Calculated properties

With B3LYP-D4/C-PCM with 12 explicit outer waters, we obtain for aqueous [In(C4H4NO2)(H2O)5]²⁺ (octahedral, singlet, ligand bound by 1 amide N; ligand, in any protonation state: succinimidate) a mean bond length from In to the ligand's amide N of 2.219 Å, an average In–OH₂ bond length of 2.206 Å, a number of hydrogen bonds accepted from the solute by outer-shell water molecules of 8 and a number of H-bonds accepted from outer-shell waters of 3.